Cd3BeS2Te2 (#160); PET-OMAD-S (machine-learned potential); bulk modulus K 52 GPa
Rb2NaTcO4 (#82); r2SCAN+D3(BJ) (remark: doubtful); ε∞ (isotropic average) 3.356; direction-averaged n(0) 1.832
MnCoRhSn (#47); PBEsol; N(E) within ~0.2 eV of EF 0.426 states/eV per atom; mean Fermi speed 2.882 10⁵ m/s; spin polarization P close to the Fermi level 22.76 %; GH 71.49 GPa; aggregate Young's modulus Y (VRH) 189.8 GPa; maximum atom-resolved spin moment 3.528 Bohr magnetons
KCuI2 (I-42d); HSE12+SOC; electron effective mass 0.28 m₀